Simulation summary

| compound | space group | case | theory | volume per atom [Å3/atom] |
|---|---|---|---|---|
| monoclinic Zr2TiSSe5 | Cm, No. 8 | - | rVV10 | 24.4 |
| orthorhombic Sc2TiRu3Si3 | Amm2, No. 38 | - | HSE | 14.7 |
| rhombohedral ordered PbS0.5Te0.5 | R-3m, No. 166 | - | PET-MAD-S 1.6 (machine-learned potential) | 30.8 |
| As4Se3 | R-3m | at 4.5 GPa | rev-vdW-DF2 | 21.0 |
| tetragonal CaZn2GaSi | I4mm, No. 107 | - | HSE | 18.7 |
| rhombohedral CaIrGaSi | R3m, No. 160 | - | r²SCAN | 19.7 |
| tetragonal Nb2Fe | I4/mcm, No. 140 | - | HISS | 15.3 |
| orthorhombic Zr5Ir | Cmmm, No. 65 | - | HSE | 20.6 |